Computed values

formula; space group; functional; volume [Å³/atom]
Ni₂Au₃CuSn₆; P-31c, trigonal; MACE-MPA-0 (machine-learned potential); 20.7